First-principles data

HfZrO4 [Pc], La on Zr's site next to N on O's site, polar orthorhombic phase, Hf and Zr in alternate (001) planes, charge 0, at a 3-fold site of O, C1 symmetry by RPBE at r2SCAN's lattice -> bond length r(N–O) in the defect centre 1.542 Å